Computed values

At the ωB97M-V//r2SCAN+rVV10 level, WCl5 on an unsupported h-BN monolayer (coverage 0.74 per nm², intact) (remark: not checked against measurements) shows an E_ads (negative for stable adsorption) of -0.57 eV.
At the transition-state theory on r2SCAN+rVV10 level, the reaction O-H* + Ru(tmm)(CO)3 → O-Ru(CO)3(tmm·H)* (Ru(tmm)(CO)3 = tricarbonyl(trimethylenemethane)ruthenium) at a full inhibitor layer of trimethoxy(propyl)silane (bound by Si(nPr)(OMe)3 + H* → SiC5H13O2* + CH4O; 2.0 per nm²), less one molecule per cell, on amorphous TiO2 with 4.1×10¹⁴ OH/cm² (1.46 nm² cell, gas at 10 Pa) (remark: not checked against measurements; one patch of a glass that a learned potential made; the product can fall back, so it assumes a further step that takes 1 s; with estimated vibrations) shows a log10 of the net rate per site in s⁻¹ at 150 °C, ignoring competing reactions of -6.8, a log10 of the net rate per site in s⁻¹ at 250 °C, ignoring competing reactions of -7.8 and a log10 of the net rate per site in s⁻¹ at 350 °C, ignoring competing reactions of -8.8.
According to r2SCAN with semicore states, a Ga atom (bonded to 5 O at 1.86 to 2.11 Å) in amorphous InGaZnO4 (defect-free, quenched sample 1) (remark: such values missed their lab check; a learned potential made the glass) has a ⁷¹Ga NMR quadrupolar coupling parameter C_Q of -29.0 MHz.
According to B3LYP-D4/C-PCM, the intermediate in the aqueous cleavage of the Si-H bond of Si(SiH3)2F-H (a cluster model of silicon) by OH⁻ (3 further explicit waters, etchant at 1 mol/L, associative path; at this point: adduct) has a Si–H_LG distance (LG: leaving group) of 1.484 Å, a d(Si–O) of the new bond of 1.798 Å and an angle between the newly formed bond and the leaving-group bond of 90 deg.
According to rev-vdW-DF2, SF4 on p(2×2)-O/Ru(0001), 0.25 ML O in hcp hollows (coverage 0.99 per nm², intact) (remark: not checked against measurements; at best metastable, as a reacted form is lower in r2SCAN+rVV10; a bond of the surface opens) has an E_ads (negative for stable adsorption) of -0.70 eV.
According to r2SCAN+rVV10, a surface O atom (bonded to 3 Hf, and to Hf of the adsorbate; 1.1 Å below the adsorbate-free surface's top heavy atom) beside intact adsorbed Hf(NMe2)4 on monoclinic HfO2(-111) hydroxylated to 2.3 bridged and 2.3 terminal OH groups/nm² (coverage 0.76 per nm²) (remark: at best metastable, as a reacted form is lower) has a length of the shortest oxygen–hafnium bond of 2.19 Å, a maximum O–Hf bond length of 2.30 Å and a bond length between surface O and adsorbate Hf of 2.25 Å.
At the CCSD(T)//ωB97X-D3(BJ) level, electron-impact ion-pair formation from gas-phase CH2SiH3 yielding SiH3⁺ and CH2⁻ (parent molecule: silylmethyl radical) (remark: not checked against measurements) shows a minimum energy thermochemically required for the reaction at 0 K of 11.59 eV.
At the PBEsol ΔSCF on r2SCAN+rVV10 geometries level, a surface O atom (bonded to Si, and to Si of the adsorbate; 0.4 Å below the adsorbate-free surface's top heavy atom) beside the adsorbed product of the step O-H* + SiMe2(NMe2)2 → O-SiMe2(NMe2)* + HNMe2 on a-SiO2 with OH coverage of 4.1 nm⁻² (coverage 0.69 per nm²) (remark: its lab check passed, but had no case like this; one small patch, and a learned potential made the glass; the surface is metastable, as it has a lower form; the product may have lower forms) shows an O 1s core-level binding energy (CLBE, from the surface's pre-adsorption vacuum level, aligned to one measured peak) of 537.91 eV and a XPS chemical shift of O 1s from the substrate component of -0.25 eV.